α-Ge(1 0 0) surface by r2SCAN+rVV10 => ionization potential (IP) 4.8 eV; vs measured: Ge (Fd-3m): ionisation energy 4.81 eV (single crystal, cleaved surface, p-type sample, before annealing, photoelectric threshold)
Na₃MoN₃(0 1 0) surface (space group Cc) by r2SCAN => ionization potential (IP) 2.3 eV
PbAs2O6 (space group P-31m), (0001) surface by r2SCAN => ionization potential (IP) 5.6 eV
AlWCl₈(1 1 1) surface (space group Cmcm) by r2SCAN => ionization potential (IP) 6.3 eV
Tl2Ag2GeTe4 (space group Fmm2), (010) surface by r2SCAN => ionization potential (IP) 4.6 eV
BiAl2S4 (space group P4/nnc), (100) surface by r2SCAN => ionization potential (IP) 6.6 eV
Y₄Pb₂C(0 0 1) surface (space group I4/mmm) by r2SCAN => ionization potential (IP) 3.4 eV
Cu(IO₃)₂(1 0 -1) surface (space group P2₁) by r2SCAN+U => ionization potential (IP) 7.3 eV